When As4GaIn4Sb in R3m is calculated with HSE12, the calculated direct band gap is 0.555 eV.